Simulation summary

Compound & System & Functional & Remark & Result \\
\hline
initially clean Ir(100) after adsorption of 6.8 O atoms per nm² & removal of one surface atom as IrO3(g), in-plane supercell area: 1.18 nm2 & rev-vdW-DF2//r2SCAN+rVV10 & not checked against measurements; an upper bound & lowest-energy removal cost among the sites examined, any ligands taken off the surface 6.66 eV \\
AlN(10-10), with one NH2 on each top Al and one H on each top N & reaction N-H* + Si2Cl6 → N-Si(SiCl3)Cl2* + HCl (first ligand exchange; SiCl3 = trichlorosilyl), 0.93 nm² cell & r2SCAN+rVV10 & - & highest occupied level of the slab relative to the vacuum level before the reaction -5.28 eV; energy of the slab's lowest unoccupied state relative to the vacuum level before reaction -1.14 eV; E_HOMO − E_vac of the slab after the reaction step with any gaseous product removed -5.99 eV; lowest unoccupied energy level of the product slab with respect to vacuum, without any gaseous by-product -1.89 eV \\